Calculated properties

| Formula | Symmetry | Case | Theory | Remark | Substitution energy E_sub [eV] |
|---|---|---|---|---|---|
| Hg4BiS2Cl5 | P21 | Pb substituting for Hg (site 2 of 4), 1 in 8 | PBEsol+D3 | doubtful: it includes the strain energy of another functional's geometry | -0.59 |
| La5Ru2 | P-1, no. 2 | ruthenium-site gold (Au_Ru), 1 of 8 replaced | BEEF-vdW | doubtful: it includes the strain energy of another functional's geometry | -0.73 |
| Mg4IrCu | I422 | Ag substituting for Mg, 1 in 32 | r2SCAN | - | 0.61 |
| Nb3Si2 | P4/mbm, no. 127 | silicon-site lead (Pb_Si), 1 of 12 replaced | HSE06 | - | 3.62 |